Calculated properties

[PBEsol on r2SCAN+rVV10 geometries] unsupported 4-cation-layer (001) slab cleaved from ferroelectric o-HfO2 (Pca21), polar c axis, OH⁻ groups added to the positive face and H⁺ ions to the negative face, 1 of each per 26 Å² surface cell (remark: not checked against measurements): surface energy (mean of both faces, relative to the crystal and free H2O at 0 K) = 1.25 J/m², ΔE vs. bulk m-phase (P21/c) and free H2O at 0 K = 571.8 meV per cation, energy of the uncleaved crystal above the bulk monoclinic phase (space group P21/c) = 60.0 meV per cation
[r2SCAN+rVV10] a free-standing (110) film of 8 cation layers cut from monoclinic (P21/c) ZrO2, with 3 NH3 taken up on each face per 39 Å² cell (remark: not checked against measurements): surface energy (mean of both faces, relative to the crystal and free NH3 at 0 K) = 0.34 J/m², ΔE vs. bulk m-phase (P21/c) and free NH3 at 0 K = 101.5 meV per cation, adsorption energy per NH3 relative to the bare film (negative if favorable) = -1.102 eV